[DD-PBE0 on HSE06 geometries] corundum (Al2O3), oxygen divacancy (VO–VO), charge -1, spin 1/2, about Ci symmetry, nucleus: Al with 5 O at 1.88 to 2.01 Å, 2.82 Å from the atom with the most spin, mean of 2 alike: e²qQ/h of ²⁷Al = -6.36 MHz, net unpaired spin inside the atomic Voronoi polyhedron = 0.160 electrons
[r2SCAN on HSE06 geometries] AlN, aluminum vacancy defect (VAl), charge -1, spin 1, about Cs symmetry, nucleus: Al with 4 N at 1.87 to 1.90 Å, 1.87 Å from the atom with the most spin: e²qQ/h of ²⁷Al = 3.78 MHz, net unpaired spin inside the atomic Voronoi polyhedron = -0.002 electrons
[r2SCAN on HSE06 geometries] sinoite (Si2N2O), aluminum–hydrogen defect pair (Al_{Si}–H_{i}), charge -1, spin 1/2, about C1 symmetry, nucleus: Al with 1 O at 1.71 Å and 3 N at 1.83 to 1.84 Å, part of the defect, 3.29 Å from the atom with the most spin (remark: this charge is never the stable one): e²qQ/h of ²⁷Al = 2.50 MHz, net unpaired spin inside the atomic Voronoi polyhedron = 0.000 electrons